{"compound": "monoclinic Y2O3", "space_group": "C2/m", "method": "PBE", "shortest distance from Y to another atom [Å]": 2.201}